DFT results

crystal, space group, system, method, remark, result
Cd5STe4, R3m, "(11-20) surface, 4.5 Å film", PET-OMat-S (machine-learned potential), -, surface energy 0.1 J/m2
α-silicon nitride, "P31c, #159", "neutral nitrogen interstitial (N_i), supercell size: 28 atoms", r²SCAN, -, net spin moment of the cell 1 μB; largest spin moment on one atom 0.393 μB
(010) In5P2AsSb2 surface, "Cm, #8", thickness t = 4.4 Å, PBE+D3(BJ), -, electron affinity 3.3 eV
K3AgSe2O8, "P-3m1, #164", -, HSEsol, -, theoretical band gap 3.7 eV
NaCoOTe, "R3m, #160", -, SevenNet-l3i5 (machine-learned potential), -, lowest optical phonon at the zone centre (negative if imaginary) 92.28 cm⁻¹
Ta4Pt4S11ClSe4, "P3m1, #156", -, r²SCAN+rVV10, -, density of states within about 0.4 eV of the Fermi level 0.395 states/eV per atom
B4N3P, "R-3m, #166", -, r²SCAN+D3(BJ), -, mean electron mass 0.70 m_e
B20 nickel monosilicide, -, "nickel-site gold (Au_Ni), doped with 6.25% gold", PBEsol, -, lattice constant a 4.514 Å; mean distance from the doped site to its 7 nearest neighbours 2.558 Å; change in volume per atom 3.057 %
(100) YFe2B2 surface, "I4/mmm, #139", thickness t = 7.2 Å, PBE, -, net moment 0.5 μB/atom
anatase HfO2, I41/amd, "neutral O vacancy, 30-atom cell, O-rich", MACE-MPA-0 (machine-learned potential), -, defect formation energy 5.9 eV
Ga4TeSeS2, P3m1, "Si substituting for Ga (site 4 of 4), 1 in 16", vdW-DF-cx, doubtful, net spin moment of the cell 0.027 μB; largest spin moment on one atom 0.002 μB
IrPdGe, "P31m, #157", "germanium-site arsenic (As_Ge) (next to 3 Ir and 6 Pd), 1 of 9 replaced", PET-MAD-S 1.6 (machine-learned potential), -, substitution energy 0.0 eV
Zr3Ti3NiAl2, "Amm2, #38", -, SevenNet-0 (machine-learned potential), -, energy of formation -0.3 eV/atom
HfZrC2, "R-3m, #166", -, PBEsol, -, density of states within about 0.2 eV of the Fermi level 0.150 states/eV per atom
(10-10) B35 iron germanide surface, -, thickness t = 10.0 Å, LDA, -, density of states within about 0.2 eV of the Fermi level 0.764 states/eV per atom; spin polarisation near the Fermi level -40.01 %; largest spin moment on one atom 1.959 μB
(11-20) HfWN2 surface, "P-6m2, #187", thickness t = 7.4 Å, PBE, -, mean distance to the nearest neighbour 2.125 Å; distance between the film's outermost nuclei 6.049 Å; shortest distance between two atoms 2.014 Å
3R-niobium disulphide, -, -, RPBE, -, density of states within about 0.2 eV of the Fermi level 0.869 states/eV per atom; mean Fermi velocity 2.444 10⁵ m/s
FeB, Pnma, "(001) surface, 7.9 Å film", PBE, -, net moment 0.8 μB/atom
Au2SnTe3, "Imm2, #44", -, PBEsol, -, volume 32 Å³/atom
In2GaP3, Imm2, -, PBEsol, -, theoretical widest gap near the Fermi level 0.805 eV; theoretical gap between filled and empty levels 0.805 eV
Ti3VO8, "Cm, #8", -, PBE, -, lattice constant a 12.27 Å; lattice constant b 3.757 Å; lattice constant c 6.586 Å; density 3.690 g/cm³; mean distance to the nearest neighbour 1.845 Å; β of the conventional cell 107.1 °
W2Mo, P-3m1, "neutral Mo-on-W antisite, 27-atom cell, Mo-rich", PBE, -, defect formation energy 0.0 eV
Ag2Ti2SiGe, "Pmn21, #31", -, PET-OMat-S (machine-learned potential), -, bulk modulus 119 GPa
AuH4CoO4, "P-1, #2", "isolated sheet, 2-layer-thick film", PBEsol, "doubtful: the cells may differ in a second way, such as a distortion that only some of them made, so their differences needn't come from the stated change", theoretical band gap 0.3 eV